First-principles data

At the r2SCAN on r2SCAN+rVV10 geometries level, a Ti atom (bonded to 4 Cl, and to O and F of the surface) of intact adsorbed TiCl4 on a-HfO₂ with F coverage of 6.7 nm⁻² (at a coverage of 0.84/nm²) (remark: one small patch, and a learned potential made the glass; the surface is metastable, as it has a lower form; a bond of the surface opens; less sure, as electrons probably drifted into a level that the hole pulls down) shows a Bader charge on core-ionised Ti, counting the hole's positive charge of 1.83 e and a Bader electron gain ΔN of the adsorbate in response to core ionization (overestimates the transferred charge) of 0.43.
At the ωB97M-V/SMD//B3LYP-D4 level, the intermediate in the aqueous cleavage of the Ge-Ge bond of GeH-Ge at a corner of a ten-atom cage cut from germanium and capped with H, as on a (111) face (a cluster model of germanium) by water (3 further explicit waters, in pure water, direct path with no adduct; at this point: with the bond broken and a new group on the center) shows a Wiberg bond index of the Ge–Ge bond to the leaving group of 0.15, an intrinsic atomic orbital (IAO) charge on the Ge center of 0.39 e, a leaving Ge atom charge (IAO) of -0.15 e and a Wiberg bond order of the new Ge–O bond of 0.28.
According to HSE06-D3(BJ)//r2SCAN+rVV10, the etch step (*Si)2SiBr2 + Cl(g) → (*Si)SiBr2Cl + *Si• (Cl• breaking the Si-Si back bond; once the site has reacted with 1 Br2) on mono-Br-terminated Si(100)-(2×1) (one Br bonded to each dimer atom) (1.18 nm² surface cell) (remark: this method missed its lab check on barriers; includes the strain of a crowded layer; its electronic state is in doubt; one ligand starts as a bridge to another atom; other bonds change too; semilocal DFT tends to lower or remove radicals' barriers) has an activation energy from the adsorbed state of 0.38 eV and an energy barrier for the back reaction of 2.05 eV.
According to r2SCAN on r2SCAN+rVV10 geometries, the reaction Ta-O + HBr → Ta-Br + H-O of one molecule with one Ta-O bond in amorphous-phase Ta₂O₅ (avg. over 3 typical bond sites) (remark: the same calculation in r2SCAN+rVV10 missed its lab check on reaction energies; a learned potential made the glass; the search is unsure in glasses with a metal; many such bonds gave no path; at some sites the attacked bond doesn't fully break; at some sites the search may have missed a lower form; at some sites it includes a lasting rearrangement of the glass) has an energy of reaction from the separated gas molecule and glass, negative when energetically favored of 2.14 eV.
According to transition-state theory on HSE06-D3(BJ)//r2SCAN+rVV10 with a CCSD(T) cluster correction, the etch step (*O)SiF3 + HF(g) → *OH + SiF4(g) (HF breaking the last Si-O back bond; once the site has reacted with 2 HF) on α-cristobalite SiO2(101) with 4.9 NH2 per nm² (1.63 nm² cell) (remark: r2SCAN+rVV10 missed its lab check on barriers; the surface is metastable, as it has a lower form) has a common logarithm of the rate in s⁻¹ per empty site for crossing the barrier from the gas at 1 Torr and 250 °C of -4.5, a common logarithm of the rate in s⁻¹ per empty site for crossing the barrier from the gas at 1 Torr and 600 °C of -1.9, a log10 of the rate constant in s⁻¹ for reaction from the adsorbed state at 25 °C of -10.7, a log10 of the rate constant in s⁻¹ for reaction from the adsorbed state at 250 °C of -0.8 and a log10 of the rate constant in s⁻¹ for reaction from the adsorbed state at 600 °C of 4.5.
At the PBEsol ΔSCF on r2SCAN+rVV10 geometries level, a surface Zn atom (bonded to O and 2 F, and to 2 F of the adsorbate; 2.7 Å below the adsorbate-free surface's top heavy atom) beside reacted NF3 (split into NO (with O from the slab, with no bond to the surface) and 3 × F (on Zn)) on fluorinated wurtzite-phase ZnO(101̄0) carrying 11.9 F/nm² (at a coverage of 0.75/nm²) (remark: its lab check passed, but had no case like this; the surface is metastable, as it has a lower form; its calibration, in a metal, may not carry over; other products may be lower) shows a binding energy Eb of the zinc 2p3/2 level with respect to the vacuum level of the surface without adsorbates (calibrated to one measured line) of 1028.40 eV.
At the r²SCAN level, a vacant oxygen site near the boundary between amorphous SiO₂ and the (2̄01) face of β-phase Ga₂O₃ (1.7 Å into the β-Ga₂O₃ layer from interface 1, site with 3 gallium neighbours) (remark: one site in one model; a nearby site is lower; a lower state of another sort isn't counted; not converged with the cell's size; the same calculation in HSE06 missed its lab check) shows an ε(+2/0) above the β-Ga₂O₃ valence band maximum of 2.10 eV.
At the RPBE//rev-vdW-DF2 level, CH₃CH₂I(a) → CH₃CHI(a) + H(a) on Ru(0001) precovered with 2.9 trimethylenemethane/nm² (1.02 nm² cell, tmm: trimethylenemethane) (remark: it binds differently on the clean surface; the clean surface's value is doubtful; further bonds break past the saddle) shows a change in transition-state energy from the clean surface, with both energies relative to the gas of 3.12 eV.